DFT results

[HSE06] BaSe3(101) surface (P-421m, no. 113), top layer Se, then Ba, Se and Se, from the bulk band edges: ionization potential (IP) = 5.18 eV
[HSE06] CaBe2As2(10-11) surface (P-3m1, no. 164), top layer Be, then As, from the bulk band edges: ionization potential (IP) = 3.88 eV
[r2SCAN+U] steedeite (NaMn2H2Si3BO11), (01-1)-oriented surface, top layer O, then H (out of HO), O, H, O (out of HO) and SiO, from the bulk band edges: ionization potential (IP) = 6.71 eV
[r2SCAN+rVV10] HgCd2Te2Se (Cmc21), (100) surface, ending in Te over Cd, from the bulk band edges: ionization potential (IP) = 5.36 eV
[HSE06] Mg3CdSe4 (P-43m), (210) surface, ending in half a plane of Mg over 2 Se, from the bulk band edges: ionization potential (IP) = 6.76 eV
[HSE06] Ag2CdGeS4(110) surface (Pna21, no. 33), top layer S, then Ag3GeS, from the bulk band edges: ionization potential (IP) = 6.64 eV
[HSE06] ZnF2(001) surface (Pbcn, no. 60), top layer F, then Zn, from the bulk band edges: ionization potential (IP) = 10.21 eV
[r2SCAN] Mg2Si2As3P(110) surface (C2, no. 5), top layer half a plane of As, then Mg, from the bulk band edges: ionization potential (IP) = 4.98 eV
[HSE06] V2O3(011) surface (Iba2, no. 45), top layer VO2, then V2O2, from the bulk band edges: ionization potential (IP) = 5.10 eV
[HSE06] MgCd2S3 (Cmc21), (110) surface, ending in Cd2S2 over MgCdS2, from the bulk band edges: ionization potential (IP) = 6.98 eV
[r2SCAN] Sr2SnO4(110) surface (P42/ncm, no. 138), top layer O, then Sr, from the bulk band edges: ionization potential (IP) = 5.03 eV
[r2SCAN] Cd2SnGeP4(110) surface (I-4, no. 82), top layer P, then CdSn, from the bulk band edges: ionization potential (IP) = 5.30 eV
[r2SCAN+rVV10] Al4Sb3As (P-43m), (210) surface, ending in Al over 2 Sb, from the bulk band edges: ionization potential (IP) = 4.98 eV
[HSE06] Ba3MgNb2O9(0001) surface (P-3m1, no. 164), top layer half a plane of Mg, then BaO3, from the bulk band edges: ionization potential (IP) = 4.79 eV
[r2SCAN] Lu2Si2O7 (P43212), (101) surface, ending in O over O, from the bulk band edges: ionization potential (IP) = 7.63 eV
[r2SCAN] BaZrSi2O7(100) surface (P21/c, no. 14), top layer O, then O and Si, from the bulk band edges: ionization potential (IP) = 7.28 eV
[HSE06] YCuSe2(100) surface (C2/m, no. 12), top layer Cu, then Se, from the bulk band edges: ionization potential (IP) = 5.64 eV
[HSE06] monoclinic KErW2O8(021) surface, top layer O (out of 3 O), then O, K, 2 O (out of 3 O) and W2O, from the bulk band edges (remark: 4f levels left out): ionization potential (IP) = 8.41 eV
[HSE06] MgCd2Se3(132) surface (Imm2, no. 44), top layer MgCd2Se3, then MgCd2Se3, from the bulk band edges: ionization potential (IP) = 6.48 eV
[HSE06] GdAlO3(110) surface (Imma, no. 74), top layer half a plane of GdO, then O, from the bulk band edges: ionization potential (IP) = 7.25 eV
[r2SCAN+rVV10] BaIn2P2(10-11) surface (P63/mmc, no. 194), top layer half a plane of BaIn2, then In, from the bulk band edges: ionization potential (IP) = 2.44 eV
[HSE06] BaCaGa4O8(010) surface (Imm2, no. 44), top layer BaCaO2, then Ga2O3, from the bulk band edges: ionization potential (IP) = 6.01 eV
[r2SCAN] calcite-type AlBO3 (R-3c), (01-18) surface, ending in O over AlBO, from the bulk band edges: ionization potential (IP) = 8.01 eV
[r2SCAN] Ba4RuIr2O10(010) surface (Cmc21, no. 36), top layer 2 O, then 2 Ba and RuIrO2, from the bulk band edges: ionization potential (IP) = 2.58 eV
[HSE06] SrIr2O6(10-11) surface (P-31m, no. 162), top layer 2 O, then Ir, from the bulk band edges: ionization potential (IP) = 6.26 eV
[HSE06] NaLi3(NH2)4(112) surface (I-4, no. 82), top layer LiH, then LiH and NH2, from the bulk band edges: ionization potential (IP) = 5.18 eV
[HSE06] Mn2Nb2O7(021) surface (C2/m, no. 12), top layer O, then O, from the bulk band edges: ionization potential (IP) = 7.71 eV
[HSE06] InGaAlSb3(010) surface (Imm2, no. 44), top layer InGaAlSb3, then InGaAlSb3, from the bulk band edges: ionization potential (IP) = 4.89 eV
[r2SCAN] AgScSe2(10-10) surface (P-3m1, no. 164), top layer Se, then AgSc, from the bulk band edges: ionization potential (IP) = 5.59 eV
[HSE06] Y2(CN2)3(110) surface (C2/m, no. 12), top layer CN2, then Y, from the bulk band edges: ionization potential (IP) = 6.43 eV
[HSE06] La4O4Se3 (Amm2), (100) surface, ending in half a plane of LaOSe over LaO, from the bulk band edges: ionization potential (IP) = 4.91 eV
[HSE06] AlCl3(010) surface (C2/m, no. 12), top layer half a plane of Cl, then Al, from the bulk band edges: ionization potential (IP) = 9.75 eV